Compound & Theory & Remark & Result \\
\hline
half-Heusler PtSbSc & a fit to the RPA's screening (on r2SCAN's bands) & - & range-separation parameter 1.35 Å⁻¹ \\
TbAs (100)/Na$_2$O (110) & r2SCAN+rVV10 with HSE06 band edges & this method failed a lab check: a barrier's change between two metals on one substrate; 4f levels left out & n-type Schottky barrier height 0.306 eV; p-type Schottky barrier height 3.29 eV \\
WSeTe on WTe2 & r2SCAN+rVV10 & - & binding energy between the layers 17.4 meV/Å²; separation between the two sheets 3.91 Å; interface dipole energy -0.0373 eV \\
I-43d Th3P4(110) on F-43m BP(110) & r2SCAN+rVV10 with HSE06 band edges & - & ΔE$_v$ (film relative to the substrate) 0.112 eV; ΔE$_c$ (film relative to the substrate) -1.29 eV \\
GaLa on amorphous ZrO$_2$ & r2SCAN meta-GGA & a learned potential made the glass & vacuum WF of the gate electrode with the dielectric removed 2.74 eV; unrelaxed W$_{sep}$ 3.34 J m⁻² \\
TiN (100) on Cu (111) & r2SCAN+rVV10 & - & work of separation (WoS) 1.82 J m⁻²; shortest film–substrate distance 2.11 Å; Φ(film) − Φ(substrate) -2.09 eV \\
CuInSe$_2$ (110) on tetragonal BaTiO$_3$ (100), lattice match 2 & r2SCAN+rVV10 & - & work of separation (WoS) 0.675 J m⁻²; shortest film–substrate distance 2.16 Å; interface dipole potential 0.667 eV \\
Ga0.125In0.875As/Ga0.875In0.125Sb heterostructure grown on Ga0.875In0.125Sb(001) & HSE06 with spin–orbit coupling & - & ΔE$_c$ (second layer relative to the first layer) 0.757 eV; ΔE$_v$ (first layer relative to the second layer) -0.469 eV; theoretical band gap of the first layer 0.127 eV; theoretical band gap of the second layer 0.416 eV \\